DFT results

Compound & Symmetry & System & Theory & Remark & Magnetic moment [μB per atom] \\
\hline
Ta8VCr3Fe4 & P4/mmm & - & PBEsol & doubtful & 0.03 \\
CoCuO3 (11-20) surface & R-3 & 4.8 Å film & PBEsol & doubtful & 0.01 \\
Co3Fe2Mn (010) surface & Cmmm & 8.0 Å film & LDA & - & 2.07 \\
VTe2 & R3m & - & r2SCAN+D3(BJ)+SOC & - & 0.34 \\
Co2EuSi2 & I4/mmm & - & v2-sregTM & - & 1.35 \\
BaFeO6Te (11-20) surface & P312 & 5.1 Å film & HSE06 & - & 0.44 \\
BaIrO6Pd (11-20) surface & P312 & 10.5 Å film & PBEsol & - & 0.02 \\
GdGa2 & P6/mmm & (11-20) surface, 8.4 Å film & r2SCAN & - & 2.52 \\
La2Ni2O5 & C2/c & - & PBEsol & - & 0.15 \\
ScSiSm & I4/mmm & - & PBEsol & - & 2.01 \\
MnPtGe & P-6m2 & (11-20) surface, 10.6 Å film & LDA & - & 1.21 \\
Co3PdPt (11-20) surface & R3m & 5.3 Å film & optPBE-vdW & - & 1.23 \\
Hf3MnN (110) surface & Cmcm & 12.4 Å film & PBEsol & - & 0.12 \\
Na2IrO4 & C2/m & (001) surface, 5.2 Å film & r2SCAN & - & 0.14 \\
ScFe4P2 & P42/mnm & - & PBEsol & - & 0.35 \\
OPrSbZn (101) surface & P4/nmm & 3.7 Å film & HSE06 & - & 0.50 \\